DFT results

CrSiSe3 [R-3] by mBJ -> net magnetization 0.60 μB per atom